Computed values

Within PBE0-D3(BJ)//ωB97X-D3(BJ), the gas-phase dissociative ionization e⁻ + InEt2Cl → InEtCl + C2H5⁺ + 2 e⁻ (remark: not checked against measurements) is found to have a thermochemical onset at 0 K of 10.41 eV. the gas-phase ion-pair formation e⁻ + AlMe2Br → AlMe2⁺ + Br⁻ + e⁻ was studied in PBE0-D3(BJ)//ωB97X-D3(BJ) (remark: not checked against measurements), where its thermochemical onset at 0 K equals 7.42 eV.